Computed values

- amorphous SiO2 on an amorphous InGaZnO4 substrate, Zn atom (bonded to 5 O at 1.96 to 2.18 Å; 3.8 Å into the amorphous InGaZnO4 from the interface) in a stack: hybrid DFT (HSE06) (remark: one small model of the interface) ground-state intrinsic atomic orbital (IAO) charge on the zinc atom 1.53 e
- amorphous HfO2 on an amorphous InGaZnO4 substrate, Zn atom (bonded to 3 O at 1.91 to 1.99 Å; 2.9 Å into the amorphous InGaZnO4 from the interface) in a stack: hybrid DFT (HSE06) (remark: one small model of the interface) ground-state intrinsic atomic orbital (IAO) charge on the zinc atom 1.48 e